Simulation summary

Li6NCl3 (P-3m1), (11-20) surface, 5.4 Å film by r²SCAN → VBM depth below vacuum 3.26 eV
In₂Ga₆Se₇S, tellurium dopant on a selenium site (Te_Se) (site 1 of 7) in a sheet, 1 in 14 by HISS+SOC → VBM depth below vacuum 6.50 eV
KBiSSe (R3m), (11-20) surface, 10.4 Å film by WC → VBM depth below vacuum 4.48 eV
W₃Mo₂S₇Se₃ (Cm, #8), ultrathin sheet, 1 layer by vdW-DF3-opt2 (remark: doubtful) → VBM depth below vacuum 5.64 eV
KCaBrI₂ (1 0 0) (P2₁/m, #11), 17.5 Å film by BLYP → VBM depth below vacuum 6.10 eV
In₃GaAl₂N₆ (1 0 0) (C2, #5), 14.9 Å film by MS0 → VBM depth below vacuum 5.30 eV
CaTl₂Br₄ (1 0 0) (C2/m, #12), 18.3 Å film by HSE06 → VBM depth below vacuum 6.76 eV
Ca₃SeC₃ (112̄0) (P6̄m2, #187), 4.0 Å film by r²SCAN → VBM depth below vacuum 3.08 eV
K₂CdSnS₄ (1 0 0) (C2, #5), 10.6 Å film by HISS → VBM depth below vacuum 6.74 eV
yttrium niobate (0 1 0) (P2/c, #13), 5.4 Å film by HSE06 → VBM depth below vacuum 8.10 eV
B₅P₂AsSb₂ (112̄0) (R3m, #160), 3.4 Å film by r²SCAN → VBM depth below vacuum 5.61 eV
RbK4CuSb2 (R-3m), (11-20) surface, 11.8 Å film by r2SCAN+D4 → VBM depth below vacuum 2.54 eV